an O vacancy in a stack of orthorhombic Hf0.5Zr0.5O2 between W(001) electrodes with 6.0 more O per nm², 6.5 Å from the electrode's outer plane at interface 2, in the orthorhombic Hf0.5Zr0.5O2, at a site bonded to 1 Hf + 2 Zr, 7.5×10¹³ per cm²; LAK (remark: one site in one model; includes a wider rearrangement of the stack; far spins add noise; not checked against measurements); E<sub>form</sub> (E<sub>F</sub> = electrode Fermi level, μ referenced to molecular O<sub>2</sub>): 5.21 eV; ΔE(O at this site → O interstitial inside the metal electrode), negative if downhill: 5.52 eV; energy to move O from this site to the nearer interface (negative if favorable): 2.32 eV
orthorhombic Al<sub>2</sub>Ti in Cmmm, exchange of a host Ti atom with a neighboring Ti vacancy, migration vector (1, 0, 0) in lattice coordinates, length 3.92 Å, a < b setting; r2SCAN + a wind-force scattering model (remark: this method missed its lab check; its sign is often wrong in transition metals); electromigration wind-force coefficient K, Z*<sub>wind</sub> × ρ, with j parallel to the jump vector (negative = force in the direction of electron flow): -167 uOhm cm
adlayer of cod on Al/Ir-terminated IrAl(110), 1.02 nm² cell, cod: 1,5-cyclooctadiene; r2SCAN+rVV10//rev-vdW-DF2 (remark: not checked against measurements); integral adsorption energy per adsorbate at 1.0 nm⁻² (negative if bound): -2.23 eV; integral adsorption energy per adsorbate at 2.0 nm⁻² (negative if bound): -1.76 eV; integral adsorption energy per adsorbate at 2.9 nm⁻² (negative if bound): -1.58 eV
SiMe3Cl adsorbed on bare monoclinic HfO2(001), coverage 0.95 per nm², intact; RPA@PBEsol//r2SCAN+rVV10 (remark: not checked against measurements; the surface is metastable, as it has a lower form; at best metastable, as a reacted form is lower in r2SCAN+rVV10; a bond of the surface opens); adsorption energy E<sub>ads</sub> (negative = exothermic): -1.25 eV